Calculated properties

With B3LYP-D4/C-PCM, we obtain for the aqueous-phase first transition state for Si-Ge bond cleavage of Si(OH)3-GeH3, a SiGe cluster model, by OH⁻ in the presence of N(CH3)4⁺ (3 further explicit waters, etchant at 1 mol/L, its parts already together, associative path; at this point: Si-O forms) an internuclear distance of the scissile Si–Ge bond to the leaving group of 2.385 Å, an absolute value of the imaginary frequency of 143 cm⁻¹, a bond-forming Si–O distance of 2.443 Å and a forming bond–leaving group bond angle of 78 °.